First-principles data

Calculations on an atomically thin sheet of Hf₃Te₂ [#139] (3 layers thick) with HISS yield a WF of 4.08 eV.
Calculations on the La₂NiAu₂(001) surface [#12] (10.5 Å thick film) with r2SCAN meta-GGA yield a WF of 2.88 eV.
Calculations on the (101) surface of WIr5Al4 [P4/mmm] (11.4 Å film) with r2SCAN meta-GGA yield a WF of 4.01 eV.
Calculations on an atomically thin sheet of Ti₂PSe₂ [#166] (2 layers thick) with r2SCAN+rVV10 yield a WF of 5.46 eV.
With r2SCAN meta-GGA, we obtain for the CaRuCuSi₂(100) surface [#119] (6.0 Å thick film) a WF of 3.99 eV.
Calculations on the BaAuNiSn₂(100) surface [#129] (9.4 Å thick film) with r2SCAN meta-GGA yield a WF of 3.66 eV.
With rMS-RPBEl, we obtain for an atomically thin sheet of Ta₃Te₂ [#139] (1-layer-thick film) (remark: doubtful) a WF of 3.57 eV.
With DFT (PBEsol), we obtain for a (111) film of CoPt3 (about 11 Å thick) a WF of 5.50 eV.
Calculations on the MgTbNi(001) surface [#63] (9.9 Å thick film) with DFT (PBEsol) yield a WF of 3.31 eV.
With r2SCAN meta-GGA, we obtain for the Sc₅Ru₄Rh(101) surface [#123] (9.3 Å thick film) a WF of 3.54 eV.
Calculations on the LiFeN(100) surface [#31] (7.1 Å thick film) with N12 yield a WF of 3.20 eV.
Calculations on the HfNb₃CN₂(010) surface [#44] (11.1 Å thick film) with N12 yield a WF of 3.00 eV.